Computed values

PBE+U run on WMoO₆ [P4mm], Nb_Mo center, 1 out of 4 (remark: doubtful) finished: total spin moment m_s of the cell = 0.033 Bohr magnetons, maximum site-projected spin moment = 0.003 Bohr magnetons
GGA-PBE run on GeSiO4 [P-421m], neutral Si vacancy, 24-atom cell (remark: doubtful: the moment doesn't fit the electron count, so bands are partly filled on this k-mesh) finished: total spin moment m_s of the cell = 3.664 Bohr magnetons, maximum site-projected spin moment = 0.546 Bohr magnetons
GGA-PBE run on GaAlO₃ [Cm], Pb_Ga center (6-fold site), 1 out of 6 finished: total spin moment m_s of the cell = 0.958 Bohr magnetons, maximum site-projected spin moment = 0.235 Bohr magnetons
GGA-PBEsol run on lithium bisulfide [Pmc2₁], P_S center (site 1 of 2), 1 out of 8 finished: total spin moment m_s of the cell = 1 Bohr magnetons, maximum site-projected spin moment = 0.283 Bohr magnetons
r²SCAN run on Li2TaSbO6 [R3], neutral Li vacancy (site 1 of 2), 40-atom cell finished: total spin moment m_s of the cell = 1 Bohr magnetons, maximum site-projected spin moment = 0.069 Bohr magnetons
GGA-PBE run on MnNiTi₂O₆ [R3], neutral Mn_Ni center, calculated in a cell of 40 atoms finished: total spin moment m_s of the cell = 8.998 Bohr magnetons, maximum site-projected spin moment = 4.258 Bohr magnetons
GGA-PBEsol run on GeHfO4 [P63mc], H substituting for O (site 1 of 2), 1 in 24 finished: total spin moment m_s of the cell = 1 Bohr magnetons
GGA-PBEsol run on ScInSi₂O₇ [C2], Zn_In center, 1 out of 4 finished: total spin moment m_s of the cell = 1 Bohr magnetons, maximum site-projected spin moment = 0.107 Bohr magnetons
LDA run on Hf₂Sn₂S₃Se₅ [Pm], neutral Vac_Se center (site 4 of 5), calculated in a cell of 24 atoms (remark: doubtful) finished: total spin moment m_s of the cell = 0.200 Bohr magnetons, maximum site-projected spin moment = 0.025 Bohr magnetons
GGA-PBE run on HfSiC2 [P3m1], As substituting for C (next to 1 Si), 1 in 16 finished: total spin moment m_s of the cell = 0.998 Bohr magnetons, maximum site-projected spin moment = 0.128 Bohr magnetons
PBE+D3(BJ) run on TiSn₂Se₆ [P3̄m1], In_Sn center, 1 out of 8 (remark: doubtful) finished: total spin moment m_s of the cell = 0.985 Bohr magnetons
GGA-PBE run on Sc₂InGaO₆ [P3̄m1], neutral Cuᵢ center, calculated in a cell of 30 atoms (remark: doubtful) finished: total spin moment m_s of the cell = 0.000 Bohr magnetons, maximum site-projected spin moment = 0.000 Bohr magnetons
LAK run on GeSiN₂O [P2₁], B_Si center, 25% B doping finished: total spin moment m_s of the cell = 1 Bohr magnetons, maximum site-projected spin moment = 0.287 Bohr magnetons
MS2 run on Al4PAs2Sb [R3m], neutral As vacancy (site 2 of 2), 32-atom cell (remark: doubtful) finished: total spin moment m_s of the cell = 0.332 Bohr magnetons, maximum site-projected spin moment = 0.028 Bohr magnetons
GGA-PBEsol run on α-cristobalite silicon(IV) oxide [P4₁2₁2], Sb_Si center, 25% Sb doping finished: total spin moment m_s of the cell = 1 Bohr magnetons, maximum site-projected spin moment = 0.214 Bohr magnetons
r2SCAN+D3(BJ) run on W₃MoS₈ [P6̄m2], Ta_W center (site 1 of 2), 16.7% Ta doping (remark: doubtful) finished: total spin moment m_s of the cell = 0.435 Bohr magnetons, maximum site-projected spin moment = 0.245 Bohr magnetons
PBE+D3(BJ) run on MnBi₂Te₄ [R3̄m], Pb_Mn center, 1 out of 4 finished: total spin moment m_s of the cell = 15 Bohr magnetons, maximum site-projected spin moment = 4.165 Bohr magnetons
GGA-PBE run on zinc metavanadate [C2], neutral Va_O center (site 3 of 3), calculated in a cell of 36 atoms finished: total spin moment m_s of the cell = 2 Bohr magnetons
GGA-PBEsol run on 15R-carborundum, neutral Vac_C center (site 5 of 5), calculated in a cell of 70 atoms finished: total spin moment m_s of the cell = 2 Bohr magnetons, maximum site-projected spin moment = 0.092 Bohr magnetons
GGA-PBEsol run on GeSi₅N₈ [I4̄], neutral Vac_Si center (site 2 of 2), calculated in a cell of 28 atoms finished: total spin moment m_s of the cell = 4 Bohr magnetons, maximum site-projected spin moment = 0.404 Bohr magnetons
GGA-PBEsol run on γ-Ge3N4 [Fd-3m], In substituting for Ge (4-fold site), 8.33% In (remark: doubtful: the moment doesn't fit the electron count, so bands are partly filled on this k-mesh) finished: total spin moment m_s of the cell = 0.828 Bohr magnetons, maximum site-projected spin moment = 0.081 Bohr magnetons
GGA-PBE run on CoCuAl₂ [P4/mmm], neutral Al_Cu center, calculated in a cell of 32 atoms (remark: doubtful) finished: total spin moment m_s of the cell = 3.542 Bohr magnetons
LDA+U run on Ba₂ZrTiO₆ [P4mm], Ta_Ti center, 1 out of 4 (remark: doubtful) finished: total spin moment m_s of the cell = 0.318 Bohr magnetons, maximum site-projected spin moment = 0.066 Bohr magnetons
GGA-PBE run on lead molybdenum oxide [C2/c], neutral Vac_O center, calculated in a cell of 24 atoms finished: total spin moment m_s of the cell = 2 Bohr magnetons, maximum site-projected spin moment = 1.352 Bohr magnetons
rVV10 run on Zn₃In₂Te₆ [P3m1], Hg_In center (4-fold site), 1 out of 6 (remark: doubtful: the moment doesn't fit the electron count, so bands are partly filled on this k-mesh) finished: total spin moment m_s of the cell = 0.554 Bohr magnetons, maximum site-projected spin moment = 0.045 Bohr magnetons
GGA-PBEsol run on Sc₄GaAl₃N₈ [Pm], neutral Vac_Al center (site 1 of 3), calculated in a cell of 32 atoms (remark: doubtful) finished: total spin moment m_s of the cell = 1.077 Bohr magnetons
rSCAN run on ScGa₂AlO₆ [R3], N_O center (site 2 of 2), 16.7% N doping finished: total spin moment m_s of the cell = 1 Bohr magnetons, maximum site-projected spin moment = 0.293 Bohr magnetons
r²SCAN run on AlBNP [P6̄m2], Ti_Al center, +1.5% biaxial strain in the (0001) plane (indexed on the ordered cell), 12.5% Ti doping (remark: doubtful: the moment doesn't fit the electron count, so bands are partly filled on this k-mesh) finished: total spin moment m_s of the cell = 0.574 Bohr magnetons, maximum site-projected spin moment = 0.053 Bohr magnetons
LDA run on GaAl3O6 [R3], Cd substituting for Ga, 1 in 4 (remark: doubtful: a missing or small moment may come from starting with too little spin, or none) finished: total spin moment m_s of the cell = 0.000 Bohr magnetons, maximum site-projected spin moment = 0.000 Bohr magnetons
GGA-PBE run on α-trisilicon tetranitride [P31c], C_N center (site 4 of 4), 1 out of 16 finished: total spin moment m_s of the cell = 0.999 Bohr magnetons, maximum site-projected spin moment = 0.363 Bohr magnetons
optB86b-vdW run on Li₂TaNbS₆ [R3], neutral Vac_Li center (site 1 of 2), calculated in a cell of 30 atoms (remark: doubtful) finished: total spin moment m_s of the cell = 0.000 Bohr magnetons, maximum site-projected spin moment = 0.000 Bohr magnetons
GGA-PBE run on MnZnF₄ [Cmmm], neutral Vac_Mn center, calculated in a cell of 24 atoms finished: total spin moment m_s of the cell = 13 Bohr magnetons